Computed values

post-reaction complex of the ligand exchange TiF₄ + Ga(CH₃)₃ → Ti(CH₃)F₃ + Ga(CH₃)₂F in the gas phase, spin-zero state
functional: ωB97X-D3(BJ)
distance between the Ga and F atoms that become bonded in the reaction: 1.95 angstrom
Mayer bond order for the gallium–fluorine bond established in the course of the reaction: 0.43

gas-phase reaction MoCp2 + C6H5OH → MoH(OC6H5)Cp2, second reactant: a molecular model of a phenolic hydroxyl; surface modeled: an oxidised carbon mask, or a resist
functional: PW6B95-D3(BJ)//ωB97X-D3(BJ)
remark: not checked against measurements
activation enthalpy at 298 K relative to the separated reactants on the singlet surface: 28.0 kJ/mol

a-InGaZnO (In:Ga:Zn = 1:3:2), O atom (bonded to 2 Ga and 2 Zn; 3.40 Å from the defect) at an O vacancy holding two H (charge +2; as one H on metal and a hydroxyl; the missing O was bonded to 2 Ga and 2 Zn; nearest metals Zn at 1.5 Å, Ga at 1.9 Å, Zn at 2.2 Å, Ga at 2.3 Å and Ga at 3.3 Å)
functional: LAK on r2SCAN geometries
remark: such values missed their lab check; a learned potential made the glass
C_Q(¹⁷O): 2.17 MHz

β-Si₃N₄(0001) surface terminated with 6.0 NH₂ and 6.0 NH per nm², band of the C-H stretch of CH3 bonded to N (one mode per cell) at the reacting site before the step N-Hf(NH2)(NEtMe)2* + NH3 → N-Hf(NH2)2(NEtMe)* + HNEtMe (earlier: Hf(NEtMe)4 binds at N-H and loses NEtMe as HNEtMe, then NH3 replaces the grafted group's NEtMe with NH2, releasing HNEtMe), cell covering 1.5 square nanometres
functional: r2SCAN+rVV10
remark: not checked against measurements
integrated IR absorption intensity per cell, polarised along the surface normal: 1.7 km/mol